Formula & Space group & Case & Method & Result \\
\hline
hexagonal CaSO$_{3}$ & P6$_{3}$, #173 & - & DFT (r2SCAN) & volume 13.5 Å³ per atom \\
trigonal SrZr$_{4}$Al$_{2}$C$_{3}$ & P$\bar{3}$m1, #164 & - & DFT (r2SCAN) & net magnetic moment 0.00 μB per atom \\
monoclinic SrPdO$_{3}$ & C2/c, #15 & - & DFT (r2SCAN) & formation energy -1.63 eV per atom \\
triclinic KMo$_{6}$Se$_{2}$S$_{10}$ & P$\bar{1}$, #2 & (001)-oriented surface, slab: large & RPBE & adsorption energy of H by RPBE -0.09 eV; adsorption energy of OH by RPBE 1.12 eV; adsorption energy of H less that of OH by RPBE -1.22 eV \\